Simulation summary

Calculations on the aqueous conversion of [Co(C2H2N3)(C2H3N3)(H2O)4]⁺ (octahedral, quartet, ligand bound by 2 ring N, protonated at ring N) to [Co(C2H2N3)(C2H3N3)(H2O)3]⁺ (trigonal bipyramidal, quartet, ligand bound by 2 ring N, protonated at ring N) (balanced by liquid water; ligand, in any protonation state: 1,2,4-triazole) with r2SCAN-D4/SMD//B3LYP-D4 with no outer waters (remark: not checked against measurements) yield a standard Gibbs energy change at 25 °C of 10.6 kJ/mol. With LC-ωPBE-D3(BJ)/SMD//B3LYP-D4 with no outer waters, we obtain for the aqueous conversion of [Ru(C2H4NO2)(OH)3(H2O)] (octahedral, triplet, ligand bound by 1 amine N and 1 carboxyl O) to [Ru(C2H4NO2)(OH)3(H2O)2] (octahedral, singlet, ligand bound by 1 amine N) (balanced by liquid water; ligand, in any protonation state: glycinate) (remark: not checked against measurements) a standard Gibbs energy change at 25 °C of 64.7 kJ/mol.